At the VASP (PBEsol) level, RuAl (B2) at aluminum richness 1 shows a mean surface energy ⟨γ⟩ of 1.49 J/m2, a {100} facet exposure percentage of 91.1 %, a spread of the work function Φ of 13 meV and an average surface stress f of -1.67 N/m.